rhombohedral Ba5Ca3Nb9O27 [R3, #146] by r2SCAN, from the Fermi surface → mean plasma frequency 3.64 eV
monoclinic BBeO10P3 [P21, #4] by r2SCAN+rVV10 → volume 14 Å³ per atom
monoclinic Li4O3Zn [C2, #5] by DFT-r2SCAN → net moment 0.0 μB per atom
hexagonal COTi2 [P63/mmc, #194] by DFT-r2SCAN → density 5.11 g/cm³, energy above competing phases 17 meV/atom, cohesive energy 6.90 eV/atom, states at Fermi level 0.33 per eV per atom
monoclinic GeNaNbO5 [Cc, #9] by G₀W₀@r2SCAN → least direct gap by G0W0 from r2SCAN 5.42 eV, excess of the least direct gap over the band gap by G0W0 from r2SCAN 0.00 eV
cubic BaIr2 [Fd-3m, #227] by DFT-r2SCAN → largest atomic moment 0.28 μB, magnetisation 0.10 T, size of the spin polarisation at Fermi level 4 %, lead of parallel spins over the best other order 6 meV per magnetic atom
cubic Ca2H6PdRh [Fm-3m, #225] by DFT-r2SCAN → density 4.94 g/cm³, energy above competing phases -22 meV/atom, cohesive energy 3.42 eV/atom, states at Fermi level 0.16 per eV per atom
rhombohedral PbS2Sn [R-3m, #166] by DFT-HSE06 → calculated least direct gap 0.24 eV